DFT results

| compound | symmetry | theory | interband ε2 at 0.5 eV | interband ε2 at 0.75 eV | interband ε2 at 1 eV | interband ε2 at 1.25 eV | interband ε2 at 1.5 eV | interband ε2 at 2 eV |
|---|---|---|---|---|---|---|---|---|
| hexagonal Ti2TaAlC2 | #194 | DFT-r2SCAN | 54 | 34 | 26 | 24 | 29 | 17 |